{"formula": "(110)-oriented Sn2MgO5 surface", "sg": "Cmcm", "xc": "band alignment in G0W0 (on r2SCAN's bands)", "E_vac − E_VBM at the G0W0 level [eV]": 8.55, "E_vac − E_CBM (G0W0, most stable face) [eV]": 4.11}
{"formula": "NaAs4O6Cl", "sg": "P6/mmm", "case": "(0001) surface", "xc": "band alignment in G0W0 (on r2SCAN's bands)", "E_vac − E_VBM at the G0W0 level [eV]": 7.57, "E_vac − E_CBM (G0W0, most stable face) [eV]": 1.98}